* clean GaN(10-10) surface, F atom (bonded to C; F-C 1.37 Å; one of 4 alike) of intact adsorbed hexafluorobutadiene, coverage 1.01 per nm²: PBEsol ΔSCF on r2SCAN+rVV10 geometries (remark: not checked against measurements) ΔBE F 1s vs. gaseous C4F6 reference (F bonded to C, r(F–C) 1.31 Å) -3.54 eV
* amorphous In-Ga oxide (In:Ga = 3:1), O atom (neighbours Ga at 2.02 Å (which has 5 O), In at 2.08 Å (6 O), In at 2.14 Å (6 O), In at 2.64 Å (6 O)), defect-free, quenched sample 5, 1 eV broadening, energy scale calibrated to ZnO's measured peak: LAK with a full core hole on r2SCAN geometries (remark: such values missed their lab check; a learned potential made the glass) X-ray absorption onset E_onset at the O K edge (0.25 Mb criterion) 531.35 eV, absorption-weighted mean photon energy ⟨E⟩ at the O K edge from 528 to 548 eV 538.61 eV, oxygen K-edge absorption peak energy (1st of 2 peaks) 533.8 eV, hν at the 2nd of 2 O K-edge absorption maxima 540.2 eV
* diamond-cubic Ge in Fd-3m, interstitial vanadium (V, which isn't a vacancy), in its lowest form at each charge: DD-r2SCAN relaxation volume for q = +1, EF at the VBM 12.4 Å^3, relaxation volume for q = +1, EF at the CBM 20.2 Å^3, minimum dE_f/dε over defect orientations for biaxial tensile strain in the (001) plane, q = +1, EF at the VBM -89 meV/%, biaxial strain coefficient of the defect formation energy ((001) plane, tensile positive), highest value over all orientations, charge state +1, Fermi energy at the valence-band edge -67 meV/%, rate of change of the formation energy with uniaxial-stress tensile strain along [110], q = +1, Fermi energy at the valence band edge, lowest value over orientations -44 meV/%, max ∂E_form/∂ε for [110] uniaxial stress, tension positive, maximum taken over orientations, charge state q = +1, εF = VBM -33 meV/%
* single P atom on suspended monolayer h-BN with a tetravacancy formed by removing one N and its three nearest neighbours, its 6 edge atoms substituted by O: rev-vdW-DF2 on r2SCAN+rVV10 geometries (remark: r2SCAN+rVV10 missed the one such barrier measured; partly strain, at r2SCAN+rVV10's lattice constant) TS energy for crossing the sheet (free-atom reference) 1.64 eV, ETS for crossing the sheet vs an adatom on the pristine sheet 1.80 eV
* amorphous In-Ga-Zn-O (In:Ga:Zn = 1:1:2), Zn atom (with a share of the trapped electrons; neighbours O at 1.97, 2.01 and 2.49 Å; nearest metal Ga at 2.58 Å; 1.67 Å from the defect) at an O vacancy with one H 2.2 Å away (charge -1; as H on metal; the missing O was bonded to 2 Ga and 1 Zn; the metals nearest to the vacant site are Ga at 1.6 Å, Zn at 1.7 Å, Ga at 2.7 Å, Zn at 3.1 Å and Zn at 3.2 Å): HSE06 ΔSCF on r2SCAN geometries (remark: not checked against measurements; a learned potential made the glass; metals trap two of the electrons, and in HSE06 such forms are almost never as stable as charge +1; includes a lasting rearrangement of the glass; without the cell's charged background, about 0.2 eV higher per unit of positive charge) Zn 2p core-level binding energy shift relative to the Zn average in the defect-free film 0.09 eV
* Ru transport along the coincidence interface of Cu(111) with β-Si3N4(0001), matched at 9:1 surface cells, rotated by 0°, Si3N4 strained by -0.3% and -0.3%: RPBE (remark: the same calculation in r2SCAN missed its lab check; an idealized interface; may depend on the cell's width) Em^[-101] (Ru interstitial/interstitialcy) 1.93 eV, Em^[1-21] (Ru interstitial/interstitialcy) 1.93 eV
* amorphous In-Ga-Zn oxide (In:Ga:Zn = 2:1:3), In atom (bonded to 6 O at 2.10 to 2.58 Å), defect-free, quenched sample 6: r2SCAN with semicore states (remark: such values missed their lab check, which had only other elements; a learned potential made the glass) ¹¹⁵In nuclear quadrupole coupling constant (C_Q) 206 MHz
* gaseous Co(CO)2(NO)(thf), name: dicarbonyl(nitrosyl)(tetrahydrofuran)cobalt: binary-encounter-Bethe (BEB) theory on G0W0 levels//ωB97X-D3(BJ) (remark: not checked against measurements; spin-contaminated) 50 eV total electron ionisation (EI) cross-section 23.0 Å², 70 eV total electron ionisation (EI) cross-section 25.4 Å², 100 eV total electron ionisation (EI) cross-section 25.8 Å², 200 eV total electron ionisation (EI) cross-section 22.1 Å², 500 eV total electron ionisation (EI) cross-section 13.9 Å², 1000 eV total electron ionisation (EI) cross-section 8.70 Å²
* ordered Hf0.5Zr0.5O2 in Pc, #7, defect pair of a Ga dopant on a Hf site and an O monovacancy (GaHf–VO), polar orthorhombic phase, Hf and Zr in alternate (001) planes, charge +2, spin 1/2, on the O site with 2 Hf and 1 Zr at a mean 2.11 Å, about C1 symmetry, nucleus: Zr with 7 O at 2.02 to 2.32 Å, 2.32 Å from the atom with the most spin: DD-PBE0 on HSE06 geometries ⁹¹Zr quadrupole coupling constant CQ -38.6 MHz, Voronoi atomic spin population ρ -0.011 electrons
* prereaction complex for gas-phase formation of WO(OH)4 and HCl from WO(OH)3Cl and H2O by protonolysis, singlet: ωB97X-D3(BJ) S − ΣS(free reactants) at 298 K, 1 bar -138.6 J/(mol K), Hirshfeld fragment charge (first reactant) -0.17 e
* HF2⁻-induced Si–H bond rupture in SiH(SiH3)F-H (a molecular model of silicon) in aqueous media, 3 further explicit waters, etchant at 1 mol/L, associative path: ωB97M-V/SMD//B3LYP-D4 (remark: this method missed its lab check; no saddle was found, so a constrained structure stands in for it) electronic energy change from the separated reactants to the first transition state (forming the Si-F bond) -18.0 kJ/mol
* amorphous InGaO_x (In/Ga = 1/5), O atom (bonded to 3 Ga; 2.62 Å from the defect) at an O vacancy holding one H (charge -1; as H on metal; the missing O was bonded to 3 Ga; nearest metals Ga at 2.0 Å, Ga at 2.2 Å, Ga at 2.2 Å, Ga at 3.4 Å and In at 3.5 Å): HSE06 on r2SCAN geometries (remark: such values missed their lab check; a learned potential made the glass; it may ionize in a larger cell; metals trap two of the electrons, and in HSE06 such forms are almost never as stable as charge +1) C_Q (e²qQ/h) of ¹⁷O 5.37 MHz
* silanol-terminated SiO2 (α-cristobalite, (101) face) with 4.9 single ≡Si–OH sites per nm², C atom (in C9H17HfN2O3; bonded to H and 2 C; C-C 1.34 to 1.48 Å) of the adsorbed product of the step O-Hf(C5H5)(NMe2)2* + O3 → O-Hf(NMe2)2(C5H5O3)* (earlier: HfCp(NMe2)3 binds at O-H and loses NMe2 as HNMe2), coverage 0.61 per nm²: HSE06 ΔSCF on r2SCAN+rVV10 geometries (remark: not checked against measurements; the product may have lower forms) C 1s binding energy shift relative to C bonded to H, 2 C and Hf in gas-phase HfCp(NMe2)3 0.11 eV
* substitutional V on the Pd site in amorphous Pd80Si20, mean over sites: r2SCAN meta-GGA (remark: this method missed its lab check; a learned potential made the glass; some hops differ from the host atom's; only 2 sites gave a value; sites were chosen for an easy hop of the host's atom) Ea(vacancy hop) − Ea(Pd self-hop), from barrier difference minus vacancy binding -0.06 eV
* loss of SiI3 from adsorbed cyclo[CH(SiI3)CHCHCHCH] to give Cp(ads) and SiI3(ads) on C49-TiSi2(021) terminated by silicon (cell setting a < c < b): RPBE//rev-vdW-DF2 (remark: not checked against measurements; the surface itself rearranges; an adsorbate has partly split) reaction energy E_rxn, non-interacting separate adsorbates -0.14 eV
* Mn in place of Ru at the RuAl(110) / TiN(111) (N-terminated) coincidence interface, one solute atom per 1.64 nm², matched at 13:21 surface cells, rotated by 11.3°, TiN strained by 1.7% and -1.2%: RPBE (remark: the same calculation in r2SCAN missed its lab check; an idealized interface, with no sites tried inside the TiN) Rice-Wang embrittlement energy per solute atom, signed negative for embrittlers and positive for cohesion enhancers, solute ending up on the TiN fracture surface 0.06 eV
* amorphous In-Ga-Zn-O (In:Ga:Zn = 2:3:1), O atom (bonded to 1 In, 1 Ga and 1 Zn; 2.79 Å from the defect) at an O vacancy holding two H (charge 0; as two H on metals; the missing O was bonded to 1 In and 2 Ga; nearest metals Ga at 2.0 Å, In at 2.1 Å, Ga at 2.5 Å, In at 3.0 Å and Ga at 3.4 Å): r2SCAN meta-GGA (remark: such values missed their lab check; a learned potential made the glass) C_Q (e²qQ/h) of ¹⁷O 4.95 MHz, quadrupolar asymmetry parameter ηQ 0.16
* InGaZnO4 in P2/m, #10, defect pair of Ga on the Zn site and a Zn monovacancy (GaZn–VZn), with its cations ordered, net spin 1 μB at charge 0 and 0 μB at charge -1: HSE06 + one-dimensional multiphonon theory (remark: one charge is never the lowest (negative U); the carrier changes its orbital on the way; from an extrapolated curve; near or past the s-wave limit, so it only shows fast capture; such values missed their lab check badly, and real capture can be far faster) hole capture cross section by direct multiphonon emission at room temperature for the defect in charge state -1 1e-13 cm², hole capture cross section by direct multiphonon emission at 150 K for the defect in charge state -1 2.3e-13 cm², hole capture cross section by direct multiphonon emission at 450 K for the defect in charge state -1 5.8e-14 cm², direct multiphonon hole capture coefficient at room temperature for the defect in charge state -1 8.1e-07 cm³/s, Ea of the hole-capture cross-section σp(T) around 300 K (initial charge state q = -1) -0.03 eV
* gaseous MoBr2(CO)3, name: dibromotricarbonylmolybdenum: binary-encounter-Bethe (BEB) theory on G0W0 levels//ωB97X-D3(BJ) (remark: not checked against measurements; a ground state's spin is unsure) maximum total electron ionization cross section σ_max 22.4 Å², E(σ_max) for electron-impact ionization 74 eV
* gaseous Ag(allyl), name: (allyl)silver: binary-encounter-Bethe (BEB) theory on G0W0 levels//ωB97X-D3(BJ) (remark: not checked against measurements) 8 eV total electron ionisation (EI) cross-section 0.139 Å², 10 eV total electron ionisation (EI) cross-section 0.700 Å², 12 eV total electron ionisation (EI) cross-section 1.42 Å², 15 eV total electron ionisation (EI) cross-section 3.31 Å², 20 eV total electron ionisation (EI) cross-section 6.51 Å², 30 eV total electron ionisation (EI) cross-section 10.8 Å²
* zinc-blende AlP in F-43m, interstitial Ar, with the pure elements as reservoirs: rev-vdW-DF2 with HSE06 band edges (remark: a lower state may be missing; not checked against measurements) defect formation energy at mid-gap 5.05 eV, ground-state defect charge for EF − EV = Eg/2 0.00 e
* aqueous conversion of [Au(C2H3O2)(OH)(H2O)2]⁺ (square planar, singlet, ligand bound by 1 carboxyl O) to [Au(C2H4O2)(OH)2(H2O)]⁺ (square planar, singlet, ligand bound by 1 carboxyl O, protonated at carboxyl O), balanced by liquid water; ligand, in any protonation state: acetate: ωB97M-V/SMD//B3LYP-D4 with no outer waters (remark: not checked against measurements) standard Gibbs energy change (ΔG°, 25 °C) -2.5 kJ/mol
* gaseous Co((CH3)3CNH)(CO)3: r2SCAN-D4//ωB97X-D3(BJ) (remark: a ground state's spin is unsure) ES − ET -15.9 kJ/mol
* GaP, defect pair of a P monovacancy and a H interstitial defect (V_P–H_i), charge 0, atom: Ga with 1 H at 1.90 Å and 3 P at 2.32 to 2.41 Å, 1.9 Å from the defect: HSE06 ΔSCF on r2SCAN geometries (remark: such values missed their lab check, which had only other elements; one k-point can split like atoms by about 0.3 eV) change in gallium 2p binding energy from its perfect-crystal value 0.44 eV